crystal  space group  functional  compression modulus [GPa]
Al5P2AsSb2  #160  PET-OMat-S (machine-learned potential)  62
Ag8Cu  #139  PBEsol  123
Ru3WTi4  #123  MACE-MPA-0 (machine-learned potential)  209
KAg2Cl3  Immm  GAM  22
Nb2SnSe6  P-3m1  rVV10  40
Rh3Nb2Ta  #123  PBEsol  249
Al4NbZr  #216  PBEsol  133
Al4GeO8  #12  rigid-ion Morse (force field)  201
lanthanum fluoride selenide  #166  PBEsol  60
Cu2ScYO2Te2  #99  PBEsol  87
AuKCsSb  #40  PBEsol  16
Ru2Mo2CN  #44  PET-OMAD-S (machine-learned potential)  290